Q: What does PET-OMAD-S (machine-learned potential) give for Pt8ZnIn5Ga2 (space group Amm2) (remark: doubtful: the cell and its end members may not have kept one structure)?
A: The energy of mixing from Pt4Zn3Ga and Pt4In3Ga in the I4/mmm structure is 17.06 meV/atom.